Computed values

1. CdZn4SeTe4 (11-20) [R3m], thickness t = 4.3 Å: r²SCAN+SOC (remark: doubtful: it includes the strain energy of another functional's geometry) specific surface energy 0.22 J/m2
2. YCu4Ga2 [I4/mmm]: DFT (r2SCAN) (remark: doubtful) R(589 nm) 52.87 %, optical constant n at 589 nm 3.391
3. La5SnTe4 [I4/m]: DFT (PBEsol) E_f -1.47 eV/atom
4. Engel's salt (KMgH9C2O10), neutral V_H (site 1 of 5), 46-atom supercell: DFT (LDA) net spin magnetisation per cell 1 μ_B, largest single-site spin moment (m_max) 0.297 μ_B
5. BaZrO3 [I4/mcm], Br_O (6-fold site), 1 of 24 replaced: SevenNet-l3i5 (machine-learned potential) substitutional energy 4.48 eV
6. CaSn2Bi2 [R-3m]: SOGGA (remark: doubtful: it includes the strain energy of another functional's geometry) E_f -0.29 eV/atom
7. Mg2ZrTiO6 [R3]: PBEsol+U effective mass of electrons 1.99 m_e
8. Rh3Ru5 [P2/m]: DFT (PBEsol) N(E) within ~0.4 eV of E_F 1.034 states/eV per atom